First-principles data

F-43m CdS(110) on Fm-3m NaI(100) / r2SCAN+rVV10 with HSE06 band edges / valence band lineup (film measured from the substrate) -0.236 eV / conduction band lineup (film measured from the substrate) -2.59 eV
SrZn2P2(0001) grown on BaAl2O4(0001) / r2SCAN+rVV10 with HSE06 band edges / valence band lineup (film measured from the substrate) 3.16 eV / conduction band lineup (film measured from the substrate) -1.03 eV
P6222 NbSi2(0001) on Fddd TiGe2(001) / r2SCAN+rVV10 / ideal work of separation (W_sep) 4.49 J m⁻² / minimum distance across the interface d_min 2.58 Å / contact potential V_c 0.237 eV
TaO2(110) deposited on BaPdS2(010) / r2SCAN+rVV10 with HSE06 band edges (remark: this method failed a lab check: a barrier's change between two metals on one substrate) / n-type Schottky barrier 0.407 eV / p-type Schottky barrier 0.795 eV